Computed values

r2SCAN + T-matrix and Boltzmann transport predicts that Mn on Zn's site in ZnInGaO4 in R3m (ordered model, charge +1, 4 unpaired electrons, no free-carrier scattering, 1e20 defects/cm³) (remark: this method missed its lab check on dopants that give free carriers; leaves out scattering by the defect's spin or reorientation; the real, disordered material conducts heat much less well) has an avg. phonon-defect scattering rate (ΔM only, f = 0.5 THz) of 0.00014 ns⁻¹, an avg. phonon-defect scattering rate (ΔM only, f = 1 THz) of 0.0024 ns⁻¹, an avg. phonon-defect scattering rate (ΔM only, f = 1.5 THz) of 0.014 ns⁻¹, an avg. phonon-defect scattering rate (ΔM only, f = 2 THz) of 0.056 ns⁻¹, an avg. phonon-defect scattering rate (ΔM only, f = 3 THz) of 0.71 ns⁻¹ and an avg. phonon-defect scattering rate (ΔM only, f = 4 THz) of 2.7 ns⁻¹.